N on O's site in amorphous InGaZnO4 (cooled at 270 K/ps), at an O site originally bonded to Ga at 1.82 Å, In at 2.13 Å, In at 2.18 Å / DFT-HSE06 (remark: a learned potential made the glass; not checked against measurements, and a related check on crystals missed; one site in one model) / reaction energy ΔE for V_O (charge 0) + ½N₂ → filled site (charge -1) with EF at the conduction band minimum (negative if favourable): 0.92 eV / reaction energy ΔE for V_O (charge +2) + ½N₂ → filled site (charge -1) with EF at the conduction band minimum (negative if favourable): 0.61 eV
substitutional Cl at the O site in a-InGaZnO with In:Ga:Zn = 2:1:1, site: O, original bonds: O–Ga 1.83 Å, O–Ga 1.84 Å, O–Zn 2.03 Å / DFT-r2SCAN (remark: a learned potential made the glass; not checked against measurements; one site in one model) / reaction energy ΔE for V_O (charge 0) + ½Cl₂ → filled site (charge +1) with EF at the conduction band minimum (negative if favourable): -1.88 eV / reaction energy ΔE for V_O (charge +2) + ½Cl₂ → filled site (charge +1) with EF at the conduction band minimum (negative if favourable): -0.71 eV